gaseous ZnH(OiPr) (name: hydrido(isopropoxo)zinc) was studied in ωB97M-V without VV10//ωB97X-D3(BJ), where its permanent dipole moment equals 1.02 D.

Within LAK on r2SCAN geometries, an O vacancy (charge +1; the missing O was bonded to 3 Zn; nearest metals Zn at 1.7 Å, Zn at 1.8 Å, Zn at 2.1 Å, Zn at 2.9 Å and Zn at 3.2 Å) in a-InZnO (In:Zn = 1:2) (remark: not checked against measurements; a learned potential made the glass; it may ionize in a larger cell; this form is never the stable one in HSE06) is found to have a standard deviation σ of the entire In, Ga and H hyperfine pattern in ESR of 12.3 mT, a standard deviation of the full EPR spectrum due to In, Ga and H hyperfine splittings excluding the largest-contributing nucleus of 8.6 mT and a participation ratio (PR) of the spin density as a fraction of a roughly 160-atom cell of 0.062.

An O atom (bonded to 1 In and 2 Ga; 2.88 Å from the defect) at an O vacancy holding one H (charge -1; as H on metal; the missing O was bonded to 1 Ga and 3 Zn; nearest metals Zn at 1.8 Å, Zn at 1.9 Å, Zn at 2.0 Å, Ga at 3.0 Å and In at 3.3 Å) in amorphous InGaZnO4 was studied in LAK on r2SCAN geometries (remark: such values missed their lab check; a learned potential made the glass; it may ionize in a larger cell; metals trap two of the electrons, and in HSE06 such forms are almost never as stable as charge +1), where its C_Q (e²qQ/h) of ¹⁷O equals 5.46 MHz.

titanium disilicide in Fddd (C54, lattice parameters b < a < c, under purely uniaxial tensile stress in the [011] direction) was studied in r²SCAN, where its true tensile stress at 1% strain equals 3.39 GPa, its true tensile stress at 2.5% strain equals 8.03 GPa, its true tensile stress at 5% strain equals 14.4 GPa, its true tensile stress at 7.5% strain equals 19.6 GPa and its true tensile stress at 10% strain equals 23.8 GPa.

Within ωB97M-V//ωB97X-D3(BJ), the gas-phase dissociation GaH(NMe2) → GaH + NMe2 (remark: not checked against measurements) is found to have a dissociation energy at 0 K of 1.54 eV.

Within DFT-LDA, the 8-formula-unit anatase TiO₂ cell containing 2 In_Ti and 2 F_O (lowest-energy config. found, stress = 0, SG P4̄21m, ideal anatase axes, a ≤ b, single domain, const. strain, T = 0 K) (remark: the same calculation in r2SCAN+rVV10 missed its lab check) is found to have an average static dielectric constant of 34.5, a static dielectric constant ε0 in the a direction of 40.5, a static εr along b of 40.5 and a static permittivity parallel to the c axis of 22.5.

O interstitial in amorphous In-Ga-Zn-O (In:Ga:Zn = 10:1:1) (charge 0, as a peroxide ion, with O bonded to Zn at 2.10 Å, In at 2.28 Å, and O bonded to In at 2.18 Å, In at 2.19 Å, In at 2.37 Å) was studied in r²SCAN (remark: a learned potential made the glass), where its d(O–O) equals 1.472 Å, its largest harmonic vibrational wavenumber with only the defect atoms free to move equals 855 cm^-1 and its mean Bader charge on those oxygen atoms equals -0.70 e.

Within rev-vdW-DF2 on r2SCAN+rVV10 geometries, one Ar atom in amorphous SiCN:H with a hydrogen content of 21 at.% (simulation cell Si₄₆N₃₂C₂₆H₂₈) (lowest-energy site in one cell, centered 2.54 Å from the nearest atom of the pristine glass, shortest contact Ar–H 2.57 Å) (remark: not checked against measurements; the glass is a bond-switching model) is found to have a solution energy (relative to the free gas, negative if bound) of -0.28 eV.

Within r2SCAN+rVV10, the etch step *AlF + *NH + HF(g) → *AlF-F + *NH-H (HF splitting its H-F bond over AlF and NH) on AlN(101̄0) with all outermost Al and N atoms singly capped by F and H respectively (computational cell spanning 0.93 nm² in the surface plane) (remark: charges from the smooth valence density) is found to have a partial charge (Bader) on the reacting aluminum at the transition state of 2.47 e, a partial charge (Bader) on the reacting nitrogen at the transition state of -1.99 e, a partial charge (Bader) on the reacting fluorine at the transition state of -0.81 e and a partial charge (Bader) on the reacting hydrogen at the transition state of 0.59 e.

Within RPBE//r2SCAN+rVV10, the removal of one surface atom as TiF3(g) on TiN(111), with a full layer of O in the places of the next N, after adsorbing 19.4 F per nm² (0.93 nm² cell) (remark: not checked against measurements; a rebuilt layer, which a real surface needn't reach; an upper bound) is found to have a ΔE_rem (minimum over sites found, any ligands supplied by the surface) of 2.19 eV.

the reaction Ni(iPr-amd)2* → Ni(CH3CH(CH3)NC(CH2)NCH(CH3)CH3)(iPr-amd)* + H* on Si-terminated NiSi2(111) (iPr-amd: N,N'-diisopropylacetamidinate) was studied in r2SCAN+rVV10//rev-vdW-DF2 (remark: this method puts whole depositions too far uphill), where its surface reaction energy ΔE, each adsorbate in its own cell equals -0.71 eV.

fluorine interstitial (F_i) in amorphous In-Zn oxide with In:Zn = 2:1 (fluoride site at q = -1, F–In bond lengths 2.19 and 2.22 Å, Fermi level at the CBM, referenced to ½F₂) was studied in r²SCAN (remark: a learned potential made the glass; not checked against measurements; one site in one model), where its charged-state formation energy (q = -1) equals -2.76 eV.

Within CCSD(T)//ωB97X-D3(BJ), electron-attachment-induced dissociation of gaseous WF into F⁻ and a neutral tungsten atom (remark: not checked against measurements; a ground state's spin is unsure) is found to have a thermodynamic threshold (T = 0 K) of 2.00 eV.

the isolated neutral Mg–Mn diatomic system (spin treatment: unrestricted, state: lowest found) was studied in scalar-relativistic r2SCAN, where its ⟨S²⟩ at 1.6 Å equals 4.29, its ⟨S²⟩ at 1.8 Å equals 8.90, its ⟨S²⟩ at 2 Å equals 8.98, its ⟨S²⟩ at 2.2 Å equals 9.08, its ⟨S²⟩ at 2.4 Å equals 9.15 and its ⟨S²⟩ at 2.6 Å equals 8.80.

Within r²SCAN, the (B_Ge–Sn_Ge) defect complex in diamond-cubic germanium (at the measured lattice, charge -1, C3v symmetry, local vibrational mode: the highest of 2, 2-fold degenerate) is found to have a Δω_harm (¹¹B→¹⁰B at defect B) of 25.0 cm^-1.

Within r2SCAN+rVV10, initially pristine α-Al₂O₃(0001) with HCl adsorbed at 7.3 nm⁻² (simulation cell with a 1.37 nm² cross-section parallel to the surface) (remark: a rebuilt layer, which a real surface needn't reach; from a provisional projection) is found to have a mean Cl-Al ICOHP for added Cl bonded to 1 Al of -7.67 eV and a mean Cl-Al bond order (ICOBI) for added Cl bonded to 1 Al of 0.92.

Within transition-state theory on HSE06-D3(BJ)//r2SCAN+rVV10 with a ωB97M-V cluster correction, the reaction Si2H6(g) → SiH3* + SiH3* (dissociative adsorption) at the two atoms of one dimer (bare Si and bare Si) on otherwise H-passivated Si(001)-2×1 surface (cell cross-section 2.36 nm² parallel to the surface) (remark: r2SCAN+rVV10 missed its lab check on barriers) is found to have a log10 k_ads→TS (k in s⁻¹) at 800 °C of 9.6 and a log10 k_ads→TS (k in s⁻¹) at 1000 °C of 10.1.

Within r2SCAN+rVV10, Sc-substituted m-phase Hf₀.₅Zr₀.₅O₂ (P21/c) with a Sc cation fraction of 18.8% and a compensating O-vacancy fraction of 4.69% (0 GPa, Hf₁₃Zr₁₃Sc₆O₆₁ quasirandom supercell, single configuration) is found to have a CN_eff(Sc) of 6.1, a mean bond distance of Sc to its bonded neighbours of 2.119 Å, a CN_eff(Hf) of 6.5, a mean bond distance of Hf to its bonded neighbours of 2.116 Å, a CN_eff(Zr) of 6.5 and a mean bond distance of Zr to its bonded neighbours of 2.135 Å.

The reaction O-H* + RuO4 → O-RuO3(OH)* on amorphous WO₃ with an OH density of 4.1 nm⁻², as a model of native W oxide (cell footprint 1.46 nm²) was studied in HSE06-D3(BJ)//r2SCAN+rVV10 (remark: r2SCAN+rVV10 missed its lab check on barriers; a lower path may exist; one patch of a glass that a learned potential made), where its activation energy from the adsorbed state equals 1.20 eV and its apparent activation energy relative to the separated reactants equals 0.62 eV.

Within B2GP-PLYP-D3(BJ)//ωB97X-D3(BJ), the gas-phase dissociative ionization e⁻ + ZrF(NH2) → ZrF + NH2⁺ + 2 e⁻ (remark: not checked against measurements; a ground state's spin is unsure; spin-contaminated) is found to have a thermodynamic threshold (T = 0 K) of 15.38 eV.

the pre-reaction complex of the gas-phase ligand exchange WBr₅ + BH₃ → WHBr₄ + BH₂Br (spin doublet) was studied in ωB97M-V//ωB97X-D3(BJ) (remark: not checked against measurements; strong spin-orbit coupling is left out), where its enthalpy change from the free reactants at 298 K equals -27.6 kJ mol⁻¹.

Co substituting for W at the unstable stacking fault for 1/2[111̄] slip on (112) in tungsten in Im3̄m was studied in r²SCAN, where its m_Co at the fault-plane nearest site equals 1.64 μB and its m_Co away from the fault (bulk-like site) equals 1.89 μB.

the gas-phase reaction Si2Cl6 + H2O → SiCl3(OH) + SiHCl3 was studied in ωB97M-V//PBE0-D3(BJ) (remark: not checked against measurements), where its 298 K reaction enthalpy equals -113.7 kJ mol⁻¹, its Gibbs energy change on reaction at 298 K and 1 bar equals -123 kJ mol⁻¹, its Gibbs energy change on reaction at 500 K and 1 bar equals -132 kJ mol⁻¹ and its Gibbs energy change on reaction at 700 K and 1 bar equals -142 kJ mol⁻¹.

an extra F atom in amorphous Ti37Al27C36 (in one cell, at the highest saddle of the easiest endless path, with nearby atoms Al 1.78, Ti 2.06, Al 2.21 Å away, without zero-point energy) was studied in PBEsol on rescaled r2SCAN geometries (remark: not checked against measurements; the glass itself settled at a site, which makes this unsure; a site's energy may be too low, if the glass itself settled; a most stable site has a host atom moved to another place, and a lower one may have been missed; for H in metallic glasses such barriers are mostly above the measured ones; a learned potential made the glass), where its activation energy for diffusion equals 0.84 eV.

amorphous SiOCN with 11% H and one added In atom (total charge +1, sample mean over the set of cells) was studied in PBEsol on r2SCAN geometries (remark: not checked against measurements; the glass is a bond-switching model), where its migration energy barrier to a distance of 10 Å, referenced to the lowest site equals 1.17 eV.

gaseous SiH2MeCl (name: chloro(methyl)silane) was studied in r2SCAN-D4//ωB97X-D3(BJ) (remark: this method's mean absolute error is over its lab check's limit; the ion is at best metastable), where its electron affinity (adiabatic) equals -0.38 eV.

Within RPBE, a Si dangling bond (three Si back-bonds) near the interface of SiO₂ on Si₀.₇₅Ge₀.₂₅(001) coherently strained to Si (0.8 Å into the Si0.75Ge0.25 from interface 2, total charge 0, reaction: Si• + HF → Si-F + H) (remark: one path at one site in one model; the released atom ends up bonded, not free; not checked against measurements) is found to have an activation energy of the forward reaction of 0.91 eV.

Within PBE0-D3(BJ) on r2SCAN+rVV10 geometries, one Ar atom in amorphous SiOₓ with x = 1.75 (modelled as Si40O70) (at one cell's lowest site, centred 3.2 Å from the nearest atom of the undisturbed glass, closest contact Ar to O 3.25 Å) (remark: not checked against measurements; the glass is a bond-switching model) is found to have a solution energy (relative to the free gas, negative if bound) of -0.24 eV.

Within r2SCAN-D4/SMD//B3LYP-D4, the aqueous Ga(OH)₂(H₂O)-PH₂ + HBr reaction (Ga–P cleavage, GaP cluster model) (3 extra explicit H2O, [preassociated etchant] = 1 M, via initial coordination of the entering group to the metal) (remark: this method missed its lab check; includes the metal's uptake of water; the metal may hold too few waters) is found to have a free energy of the pre-reaction complex with respect to the isolated reactants at 25 °C of -29.3 kJ mol⁻¹, a Gibbs free energy change at 25 °C from the separated reactants to transition state 1 (Ga-Br bond-forming step) of -9.9 kJ mol⁻¹, a G_rel of the 1st intermediate (intact bond, new metal-bound group other than H2O, T = 25 °C, referenced to separated reactants) of -49.2 kJ mol⁻¹, a relative Gibbs energy of TS2 (3 H transfers, 25 °C, separated reactants = 0) of 6.3 kJ mol⁻¹, a free energy of intermediate 2, with the bond unbroken and a new non-aqua ligand on the metal centre, relative to the isolated reactants at 25 °C of -27.7 kJ mol⁻¹ and a ΔGPC relative to isolated reactants (T = 25 °C) of -43.9 kJ mol⁻¹.

Si(nPr)(OMe)3 adsorbed on bare Cu2O(111) (coverage 0.81 per nm², intact) was studied in HSE06-D3//r2SCAN+rVV10 (remark: not checked against measurements), where its adsorption energy, negative when adsorption is favourable equals -2.36 eV.

Within r2SCAN-D4//ωB97X-D3(BJ), gaseous Co(SiCl3)(CO) (name: carbonyl(trichlorosilyl)cobalt) (remark: not checked against measurements) is found to have a vertical ionization potential of 9.02 eV, an adiabatic ionisation potential (AIP) for forming the rearranged cation of 7.30 eV, an E(neutral) − E(anion) with both at the neutral equilibrium geometry of 1.91 eV, an electron affinity (adiabatic) of 2.40 eV and a vertical detachment energy of the anion of 2.61 eV.

Within r2SCAN+rVV10, wurtzite ZnO with Mg on 4.17% of the cation sites (stress-free, one quasi-random Zn46Mg2O48 cell) is found to have an average volume per cation of 23.41 Å^3, a ratio of lattice constants c/a of 1.609 and an average internal parameter u of 0.3799.